Q: What does r2SCAN+rVV10 give for tetragonal Li<sub>2</sub>SrSnSe<sub>4</sub> in I-42m?
A: The electron band mass is 0.56 mₑ.

Task: estimate the r²SCAN result for Sb7O5F11 in C2.
Answer: VB1–VB2 splitting 0.01 eV

Task: estimate the r²SCAN result for tetragonal LaTbOs<sub>2</sub>P<sub>2</sub>O<sub>2</sub> in P4mm.
Answer: first-neighbor distance r(Tb–O) 2.27 angstrom, first-neighbor distance r(Os–P) 2.33 angstrom and first-neighbor distance r(La–O) 2.37 angstrom

Task: estimate the r²SCAN result for tetragonal Rh<sub>2</sub>AgGa<sub>2</sub> in P4/mbm.
Answer: (ρλ)_max (worst transport axis) 15.6 ×10⁻¹⁶ Ω m²

Q: What does r2SCAN+U give for trigonal Ba<sub>3</sub>MgFe<sub>2</sub>O<sub>9</sub> in P-3m1?
A: The μ<sub>0M</sub> is 0.39 T and the spin polarization at E<sub>F</sub> is -41 %.

Q: What does r²SCAN give for PdS in P42/mmc?
A: The C11 is 160 GPa, the C12 is 46.1 GPa, the C13 is 102 GPa, the C33 is 247 GPa, the C44 is 12.0 GPa and the C66 is 7.7 GPa.

Q: What does r2SCAN+rVV10 give for monoclinic RbTl<sub>2</sub>PaSe<sub>4</sub> in P2/m?
A: The atomic volume is 32.1 Å3/atom.

Task: estimate the r²SCAN result for tetragonal SrIrPdGa<sub>2</sub> in I-4m2.
Answer: electric field gradient V<sub>zz</sub> at Sr -6.82 ×10²¹ V/m², quadrupole asymmetry parameter for strontium 0.00, Sr quadrupolar coupling magnitude 50.3 MHz, highest NQR transition frequency for Sr 8.38 MHz, electric field gradient V<sub>zz</sub> at Pd 4.41 ×10²¹ V/m² and quadrupole asymmetry parameter for palladium 0.00

Q: What does r²SCAN give for BaSr2Pd in Pnna?
A: The (ρλ)_max (worst transport axis) is 106 ×10⁻¹⁶ Ω m².

Q: What does r²SCAN give for hexagonal Zr<sub>2</sub>ZnAl<sub>3</sub> in P6<sub>3</sub>/mmc?
A: The mean ε2 over 800–2500 nm (interband only, no Drude term) is 34.

Q: What does r2SCAN+rVV10 give for C26H38N6S2 in P-1?
A: The n(C 2p) per atom summed over filled states is 2.8, the occupied C 2p band center relative to the valence band maximum is -5.23 eV, the n(H 1s) per atom summed over filled states is 0.7, the occupied H 1s band center relative to the valence band maximum is -5.74 eV, the n(N 2p) per atom summed over filled states is 3.6 and the occupied N 2p band center relative to the valence band maximum is -5.05 eV.

Q: What does HSE give for monoclinic SrCo<sub>4</sub>O<sub>8</sub> in C2/m?
A: The maximum absolute local magnetic moment on Co (atomic-sphere integration) is 1.02 μ_B.